Formula	System	Method	Remark	Result
interstitial gallium near the interface between amorphous Al2O3 and the underlying amorphous InGaZn4O7	4.6 Å inside a-Al2O3 from interface 2, O coordination number 4 (q = +3) and 1 (q = +1)	r2SCAN	one site in one model; one charge is only metastable; the same calculation in HSE06 missed its lab check	transition level above valence band of amorphous InGaZn4O7 (+2/+1) 1.59 eV
nitrogen substituting for oxygen near the interface of amorphous HfO2 on amorphous InGaZn4O7	site in the amorphous InGaZn4O7 film, 0.2 Å off interface 2, bonds to 2 hafnium and 1 zinc	HSE06	one site in one model; one charge is only metastable; the glass itself may hold the carrier; includes a wider rearrangement of the stack; not converged with the cell's size; this method missed its lab check	transition level above valence band of amorphous InGaZn4O7 (+3/+2) 2.79 eV; transition level below conduction band of amorphous InGaZn4O7 (+3/+2) -0.32 eV; transition level above valence band of amorphous HfO2 (+3/+2) 2.81 eV; transition level below conduction band of amorphous HfO2 (+3/+2) 2.75 eV